At the r2SCAN+U+rVV10 level, CsTl2MnBr5 (I4/mcm) shows an effective mass of conduction electrons within the a–b plane of 0.79 m0 and a m_e*[001] of 1.8 m0.

According to DFT-r2SCAN, Mg2SnSiN4 (I-42m) has an effective mass of conduction electrons within the a–b plane of 0.24 m0 and a m_e*[001] of 0.31 m0.

At the DFT-r2SCAN level, Np(PO4)Cl (C2/m) shows an effective mass of electrons along the crystallographic b axis of 8.2 m0.

According to DFT-r2SCAN, NaNpN2 (C2/m) has an effective mass of electrons along the crystallographic b axis of 2.8 m0, an electron effective mass at 2° from the a axis of 5.5 m0 and an effective electron mass at 2° to the ab-plane normal of 38 m0.